Calculated properties

Task: estimate the PBEsol on HSE06 geometries result for Sn_Ga–Fᵢ in InGaZnO₄ (No. 10) (Ga and Zn ordered in rows, charge +1, spin 1/2, about Cs symmetry, nucleus: Sn with 5 O at 2.01 to 2.11 Å and 1 F at 2.07 Å, part of the defect, 4.28 Å from the atom with the most spin).
Answer: ∫(ρ↑ − ρ↓) dV over the atom's Voronoi cell 0.000 electrons

Q: What does r2SCAN meta-GGA give for SiO₂ (No. 152) (α-quartz structure, in biaxial tension in (11-20), equal strains in the plane, free along its normal) (remark: not checked against measurements; in r2SCAN an instability sets in before the peak; the crystal gives way abruptly)?
A: The ideal biaxial tensile strength σ_id (first peak in true stress) is 43.5 GPa and the nominal equibiaxial strain at the stress maximum is 26.5 %.